Calculated properties

Calculations on Cd on the Ru site in AlRu₂Nb in Fm3̄m, #225 (1 of 16 replaced) with N12 yield a substitution energy of 2.94 eV. With r²SCAN+D3(BJ), we obtain for Sn on the Ga site (site 2 of 3) in Al₅Ga₃As₇Sb in Cm, #8 (1 of 6 replaced) (remark: doubtful) a substitution energy of 1.66 eV. Calculations on In on the Ir site in Al₃CuIr₂Hf₃ in P31m, #157 (1 of 6 replaced) with PBEsol yield a substitution energy of 2.60 eV. With r2SCAN, we obtain for Co on the Rh site (site 1 of 3) in Rh₃Ir₃Sc₂B₄ in P2/m, #10 (1 of 6 replaced) (remark: doubtful: it includes the strain energy of another functional's geometry) a substitution energy of 0.56 eV.